Q: What does PBEsol+U give for HfTi2ZrO8 [I-4] (remark: doubtful: the cell and its end members may not have kept one structure)?
A: The energy of mixing from Hf3ZrO8 and Ti3ZrO8 in the I-42m structure is -48.45 meV/atom.